1. cubic CuZr₄Se₈ [F-43m]: r²SCAN C11 82.9 GPa, C12 43.6 GPa, C44 30.7 GPa
2. monoclinic BaSr₄Pt [C2/c]: r²SCAN C44 11.9 GPa, C55 11.5 GPa, C66 8.0 GPa, C15 0.4 GPa, C25 1.5 GPa, C35 -2.6 GPa
3. triclinic Sr₂Ru₇O₁₈ [P-1]: r²SCAN C44 82.8 GPa, C55 56.3 GPa, C66 75.7 GPa, C14 9.5 GPa, C15 -20.9 GPa, C16 -8.9 GPa
4. Ba2SeF2 [Fddd]: r²SCAN+rVV10 C44 20.6 GPa, C55 13.2 GPa, C66 20.8 GPa
5. trigonal Rh₃Zn₂Sn [P-3m1]: r²SCAN C11 312 GPa, C12 138 GPa, C13 126 GPa, C33 320 GPa, C44 73.4 GPa, C14 17.0 GPa
6. monoclinic NaSH [P2₁/m]: r²SCAN C11 37.1 GPa, C12 17.8 GPa, C13 10.8 GPa, C22 37.7 GPa, C23 17.1 GPa, C33 40.7 GPa
7. triclinic AuSc₃O₆ [P-1]: r²SCAN C24 -23.5 GPa, C25 18.8 GPa, C26 -21.5 GPa, C34 1.4 GPa, C35 41.1 GPa, C36 4.8 GPa
8. monoclinic La₄IrPtAu₂ [P2/m]: r²SCAN C11 102 GPa, C12 47.6 GPa, C13 53.7 GPa, C22 103 GPa, C23 54.0 GPa, C33 88.0 GPa